Computed values

MACE-MPA-0 (machine-learned potential) run on Fe6SnSi (P4/mmm), +3.6% uniaxial strain along [110], other dimensions held finished: energy relative to the unstrained cell = 10.28 meV/atom, uniaxial stress, positive in tension = 7.024 GPa